Within r2SCAN+rVV10, CrTeI (P41212) is found to have a K0 of 31 GPa.
Within DFT (PBEsol), ScFe2GeC (Cmcm) is found to have a K0 of 176 GPa.
Mn5P2Te2 (P-3m1) was studied in DFT (r2SCAN), where its K0 equals 59 GPa.
NaSrSb (Pnma) was studied in r2SCAN+rVV10, where its K0 equals 31 GPa.
Within DFT (r2SCAN), Ge2ON2 (Cmc21) is found to have a K0 of 85 GPa.
CrXeF6 (P21/c) was studied in r2SCAN+rVV10, where its K0 equals 17 GPa.
Ni2Pd3 (I4/mmm) was studied in DFT (r2SCAN), where its K0 equals 192 GPa.
Hf2Sn4Ta2O13 (P1) was studied in DFT (r2SCAN), where its K0 equals 114 GPa.
Within r2SCAN+U, Fe2MoO4 (C2/m) is found to have a K0 of 183 GPa.
Experiment gives MgSiO3 (pyroxene) a bulk modulus of 107 GPa. Within DFT (r2SCAN), MgSiO3 (R32) is found to have a K0 of 226 GPa.
Measurements on RbF (Fm-3m) find a bulk modulus of 26.2 GPa. Within DFT (r2SCAN), rock-salt RbF (Fm-3m) is found to have a K0 of 30 GPa.
SrCeMnCrO6 (P21) was studied in r2SCAN+U, where its K0 equals 161 GPa.
Within r2SCAN+U, MnTaO4 (I41md) is found to have a K0 of 196 GPa.
K2CoO3 (P21/m) was studied in DFT (r2SCAN), where its K0 equals 39 GPa.
NiGaS2 (I212121) was studied in r2SCAN+rVV10, where its K0 equals 92 GPa.
chair graphane (CH) was studied in DFT (r2SCAN), where its K0 equals 70 GPa.
Fe7As17 (C2/m) was studied in DFT (r2SCAN), where its K0 equals 108 GPa.
Ca2YCuOs4O14 (C2) was studied in r2SCAN+U, where its K0 equals 183 GPa.
Mn3Be3C (Fd-3m) was studied in DFT (r2SCAN), where its K0 equals 136 GPa.
Within DFT (r2SCAN), NbIrCu (Pnma) is found to have a K0 of 226 GPa.
Within DFT (r2SCAN), Ti4Mn4N (R-3m) is found to have a K0 of 99 GPa.
Li23PdTe12 (P-4m2) was studied in DFT (r2SCAN), where its K0 equals 28 GPa.
LuCoO3 (P63cm) was studied in r2SCAN+U, where its K0 equals 169 GPa.
MgMn3Ni4 (Im-3m) was studied in DFT (r2SCAN), where its K0 equals 141 GPa.